Simulation summary

r²SCAN+rVV10 gives initially bare Pt(111), after adsorbing 15.0 Br per nm² (0.80 nm² cell) (remark: a rebuilt layer, which a real surface needn't reach; r2SCAN+rVV10's magnetism here may be an artefact; this method missed its lab check on level shifts) an E_vac − E_F of 6.33 eV and a work function change upon surface modification of 0.53 eV.